First-principles data

r2SCAN+rVV10 gives P63/mmc Ti3Al(0001) on F-43m GaAs(110) (remark: this method failed a lab check: work of separation) a work of separation of 2.44 J/m². r2SCAN+rVV10 predicts that NbIr3(100) grown on CdO(100) (remark: this method failed a lab check: work of separation) has a work of separation of 2.40 J/m². r2SCAN+rVV10 gives hexagonal BN(0001) grown on HgCdTe2(100) [zincblende (110)], lattice match 4 a work of separation of 0.209 J/m², a shortest distance across of 3.53 Å and an interface dipole of -0.152 eV. r2SCAN+rVV10 gives Fm-3m CdF2(111) on P63/m Si3N4(0001) a work of separation of 2.53 J/m², a shortest distance across of 1.64 Å and an interface dipole of -0.906 eV. r2SCAN+rVV10 predicts that Pt(110) grown on CaWO4(112), lattice match 3 (remark: this method failed a lab check: work of separation) has a work of separation of 0.852 J/m². r2SCAN+rVV10 predicts that SrTe(100) grown on RbBr(100), lattice match 2 has a work of separation of 0.212 J/m², a shortest distance across of 3.36 Å and an interface dipole of 0.461 eV. r2SCAN+rVV10 predicts that P63/mmc Ti(0001) on Fm-3m YN(100) (remark: this method failed a lab check: work of separation) has a work of separation of 2.60 J/m². r2SCAN+rVV10 predicts that TaTe4(110) grown on cubic ZnS(110) (remark: this method failed a lab check: work of separation) has a work of separation of 0.275 J/m². r2SCAN+rVV10 predicts that MgTe2(100) grown on Bi2Se3(0001) has a work of separation of 0.221 J/m², a shortest distance across of 3.28 Å and an interface dipole of -0.0551 eV. r2SCAN+rVV10 predicts that P-3m1 MgBr2(0001) on F-43m GaP(111)B has a work of separation of 0.226 J/m², a shortest distance across of 2.74 Å and an interface dipole of -0.895 eV. r2SCAN+rVV10 predicts that Ru5Si3(010) grown on SnF4(001) (remark: this method failed a lab check: work of separation) has a work of separation of 0.915 J/m². r2SCAN+rVV10 predicts that fcc Co(100) grown on B(01-12), lattice match 2 (remark: this method failed a lab check: work of separation) has a work of separation of 4.29 J/m². r2SCAN+rVV10 predicts that GaAs(110) grown on Cu3VSe4(110) has a work of separation of 0.811 J/m², a shortest distance across of 2.29 Å and an interface dipole of 0.225 eV. r2SCAN+rVV10 predicts that I4/mmm In(001) on F-43m SiGe(110) (remark: this method failed a lab check: work of separation) has a work of separation of 1.47 J/m². r2SCAN+rVV10 predicts that hexagonal MoTe2(0001) grown on CrCl3(0001) has a work of separation of 0.290 J/m², a shortest distance across of 3.94 Å and an interface dipole of -0.232 eV. r2SCAN+rVV10 predicts that CaO2H2(0001) grown on MgO2H2(0001) has a work of separation of 0.366 J/m², a shortest distance across of 1.75 Å and an interface dipole of 0.219 eV.